Computed values

Within DD-RSH-CAM, a phosphorus interstitial in h-BN is found to have a ZPL for capture of a valence-band hole (initial charge state -1) of 3.55 eV, a lattice relaxation energy for hole capture by the -1 charge state of 0.79 eV, an avg. phonon energy (h⁺ capture at q = -1) of 101 meV, a Huang–Rhys factor S (lower bound, hole capture, q = -1) of 7.8, a classical hole capture barrier (q = -1) of 2.39 eV and a luminescence band maximum for radiative capture of a hole by the defect with charge -1 of 2.75 eV.